Calculated properties

formula; space group; functional; result
Al2Nb3ZrC2; P3m1; r2SCAN; mean density of states in a window of roughly ±0.2 eV centred on EF 0.372 states/eV per atom
cupric oxide; P42/mmc; AM05; "mean density of states in a window of roughly ±0.2 eV centred on EF 0.560 states/eV per atom; average band velocity magnitude at EF 2.955 10⁵ m/s"